Simulation summary

compound  space group  system  method  remark  γ_surf [J/m^2]  observed
trigonal SrBeSbH  P3m1  (11-20) surface, thickness t = 8.4 Å  PET-OMat-S (machine-learned potential)  -  0.64  -
LaRu2Sb2  I4/mmm  (101) surface, 12.3 Å film  DFT (PBEsol)  -  1.39  -
orthorhombic Mg2Pd5Al  Pbam  (100) surface, thickness t = 10.8 Å  hybrid DFT (HSE06)  doubtful: it includes the strain energy of another functional's geometry  1.51  -
tetragonal HfZr3N4  P4/mmm  (110) surface, thickness t = 9.1 Å  DFT (PBEsol)  -  1.67  -
hexagonal Ba2Mg6Sn3  P-62m  (10-10) surface, thickness t = 15.1 Å  hybrid DFT (HSE06)  doubtful: it includes the strain energy of another functional's geometry  0.56  -
tetragonal CdO  I4/m  (101) surface, thickness t = 10.4 Å  PBEsol+D3(BJ)  -  0.82  CdO (Fm-3m): mean surface energy 0.5 J/m² (rough surface enthalpy from heat of dissolution of powder, heat of solution calorimetry)
rhombohedral In6Sn  R-3  (11-20) surface, thickness t = 14.0 Å  hybrid DFT (HSE06)  doubtful: it includes the strain energy of another functional's geometry  0.26  -
tetragonal Co2PdAl3  P4/mmm  (110) surface, thickness t = 7.9 Å  DFT (PBEsol)  -  2.16  -
orthorhombic Fe3Ni2  Pmna  (001) surface, thickness t = 11.3 Å  r²SCAN+rVV10  doubtful: it includes the strain energy of another functional's geometry  2.56  -
tetragonal RhPd5  P4/mmm  (110) surface, thickness t = 3.9 Å  DFT (PBEsol)  -  2.04  -
MAX-phase Ti2GaC  -  (10-10) surface, thickness t = 10.5 Å  SevenNet-l3i5 (machine-learned potential)  -  2.06  -
MnIrCoAl  F-43m  (110) surface, 10.3 Å film  hybrid DFT (HSE06)  doubtful: it includes the strain energy of another functional's geometry  1.95  -